[r2SCAN] a-Hf₀.₈Ti₀.₂O₂/GaN gate stack (remark: a learned potential made the glass): dielectric film density = 7.80 g cm⁻³, gate dielectric optical permittivity ε_opt = 4.19
[r2SCAN] a-La₀.₆Al₀.₄O₀.₉₁N₀.₃₉/4H-SiC gate stack (remark: a learned potential made the glass): dielectric film density = 5.13 g cm⁻³, gate dielectric optical permittivity ε_opt = 4.32
[r2SCAN] a-Hf₀.₈La₀.₂O₁.₉/GaN gate stack (remark: a learned potential made the glass): dielectric film density = 8.18 g cm⁻³, gate dielectric optical permittivity ε_opt = 4.01
[r2SCAN] a-Be₂La₂O₅/GaN gate stack (remark: a learned potential made the glass): dielectric film density = 5.30 g cm⁻³, gate dielectric optical permittivity ε_opt = 3.81